First-principles data

PbCdSiS4 in Pnma, #62 | HSE | calculated electronic band gap 3.04 eV
LiHfO(AsO4) in Pnma, #62 | r²SCANh | calculated electronic band gap 5.63 eV
Na2TiCl6 in P-3m1, #164 | r²SCAN+rVV10 | calculated electronic band gap 2.40 eV
Mn3FeAs2 in P4mm, #99 | r²SCAN | calculated electronic band gap 0.00 eV